{"formula": "Ba3ZrS5", "sg": "I4/mcm", "xc": "r2SCAN+rVV10", "avg. Bader vol. (Ba) [Å^3]": 26.7, "avg. Bader vol. (Zr) [Å^3]": 14.3, "avg. Bader vol. (S) [Å^3]": 32.5}